ωB97M-V/SMD//B3LYP-D4 run on F⁻ attack on a Ti(OH)3-OTi(OH)3 cluster representing TiO2 with Ti–O bond rupture in aqueous medium, 3 further explicit waters, etchant at 1 mol/L, a path on which the metal first binds the new group (remark: this method missed its lab check; the metal has fewer neighbors than in many solids, so may react far more easily than its film; the metal may hold too few waters; ωB97M-V's barriers on metals are below measured ones; forms with a further bridge, which can be much lower, were left out) finished: log10 of the Eyring rate per bond in s⁻¹ (25 °C, 1 mol/L of etchant) = 5.8
HSE06 ΔSCF run on GeO2 on Ge(001), Ge atom (bonded to 3 O at 1.75 to 1.77 Å and 1 Ge at 2.51 Å; 1.4 Å from the defect's centre; 2.9 Å into the amorphous GeO2 from the interface) at an O vacancy (charge 0; 1.5 Å into the amorphous GeO2 from the interface) in a stack (remark: atoms' shifts narrowly missed their lab check; one small model of the interface) finished: core-level Ge 2p binding-energy shift (relative to the same atom without the defect) = -0.66 eV
r²SCAN run on MoSi2 (molybdenum disilicide) (I4/mmm), vacancy-mediated rhodium diffusion, starting from Rh on Si's site and a vacancy of Si, whose lowest pair has Rh moved to Mo's site, rich limits set by the pure elements or spontaneous vacancies, ignoring other compounds (remark: this method missed its lab check; may not be converged with the cell's size; an upper bound; diffusion in real samples may be far faster) finished: activation energy of diffusion with equilibrium vacancies (Mo-rich) = 2.05 eV, activation energy of diffusion with equilibrium vacancies (Si-rich) = 2.75 eV
rev-vdW-DF2//r²SCAN+rVV10 run on bare α-quartz SiO2(0001), closed by siloxane bridges, reaction SiH(NMe2)3 → SiH(NMe2)2* + NMe2* (dissociative adsorption), 1.44 nm² cell (remark: r2SCAN+rVV10 missed its lab check on barriers; may be largely strain) finished: activation barrier (from the adsorbed state) = 3.38 eV, transition-state energy (relative to the separated reactants) = 2.91 eV, overall barrier (largest rise from any state to a later one) = 3.38 eV